With r²SCAN, we obtain for a Ga atom (neighbours O at 1.81, 1.84, 1.84 and 1.87 Å; nearest metal Ga at 3.00 Å; 4.94 Å from the defect) at an O vacancy (charge +1; the missing O was bonded to 2 Ga and 1 Zn; nearest metals Ga at 1.8 Å, Zn at 2.5 Å, Ga at 2.7 Å, Zn at 3.6 Å and Ga at 3.7 Å) in gallium zinc oxide (amorphous, 1 Ga per 1 Zn) (remark: not checked against measurements; a learned potential made the glass; this method's Ga and In couplings were 30 to 70% too small in two measured radicals; the isotropic part lacks core polarization; this form is never the stable one in HSE06) a ⁶⁹Ga isotropic HFC constant of 64.9 MHz, a principal ⁶⁹Ga hyperfine coupling constant of smallest magnitude of 61.3 MHz, an intermediate-magnitude principal value of the ⁶⁹Ga hyperfine tensor of 61.8 MHz and a ⁶⁹Ga hyperfine tensor eigenvalue of greatest magnitude of 71.5 MHz.
Calculations on a Ga atom (neighbours O at 1.83, 1.85 and 1.92 Å; nearest metal Ga at 2.79 Å; 1.84 Å from the defect) with the most spin in its sphere at an O vacancy holding one H (charge 0; as H on metal; the missing O was bonded to 2 Ga and 1 Zn; nearest metals Ga at 1.6 Å, Ga at 1.8 Å, Zn at 2.2 Å, Ga at 2.9 Å and Ga at 3.1 Å) in gallium zinc oxide (amorphous, 5 Ga per 1 Zn) with HSE06 on r2SCAN geometries (remark: not checked against measurements; a learned potential made the glass; it may ionize in a larger cell; this method's Ga and In couplings were 30 to 70% too small in two measured radicals; the isotropic part lacks core polarization; this form is never the stable one in HSE06) yield a ⁶⁹Ga isotropic HFC constant of 3119 MHz, a principal ⁶⁹Ga hyperfine coupling constant of smallest magnitude of 3044 MHz, an intermediate-magnitude principal value of the ⁶⁹Ga hyperfine tensor of 3047 MHz and a ⁶⁹Ga hyperfine tensor eigenvalue of greatest magnitude of 3265 MHz.
Calculations on a Ga atom (neighbours O at 1.82, 1.86 and 1.87 Å; nearest metal Ga at 2.80 Å; 1.78 Å from the defect) at an O vacancy holding one H (charge 0; as H on metal; the missing O was bonded to 2 Ga and 1 Zn; nearest metals Ga at 1.6 Å, Ga at 1.8 Å, Zn at 2.1 Å, Ga at 3.2 Å and Ga at 3.3 Å) in gallium zinc oxide (amorphous, 2 Ga per 1 Zn) with HSE06 on r2SCAN geometries (remark: not checked against measurements; a learned potential made the glass; this method's Ga and In couplings were 30 to 70% too small in two measured radicals; the isotropic part lacks core polarization; this form is never the stable one in HSE06) yield a ⁶⁹Ga isotropic HFC constant of 805 MHz, a principal ⁶⁹Ga hyperfine coupling constant of smallest magnitude of 750 MHz, an intermediate-magnitude principal value of the ⁶⁹Ga hyperfine tensor of 751 MHz and a ⁶⁹Ga hyperfine tensor eigenvalue of greatest magnitude of 913 MHz.
Calculations on a Ga atom (neighbours O at 1.83, 1.86 and 1.86 Å; nearest metal Zn at 2.88 Å; 1.87 Å from the defect) with the most spin in its sphere at an O vacancy (charge +1; the missing O was bonded to 1 In, 1 Ga and 2 Zn; nearest metals Ga at 1.9 Å, Zn at 2.0 Å, Zn at 2.3 Å, In at 2.5 Å and Zn at 3.0 Å) in InGaZnO$_{4}$ quenched into the amorphous state at 3 K ps⁻¹ with LAK on r2SCAN geometries (remark: not checked against measurements; a learned potential made the glass; the isotropic part lacks core polarization; this form is never the stable one in HSE06) yield a ⁶⁹Ga isotropic HFC constant of 1379 MHz, a principal ⁶⁹Ga hyperfine coupling constant of smallest magnitude of 1320 MHz, an intermediate-magnitude principal value of the ⁶⁹Ga hyperfine tensor of 1322 MHz and a ⁶⁹Ga hyperfine tensor eigenvalue of greatest magnitude of 1496 MHz.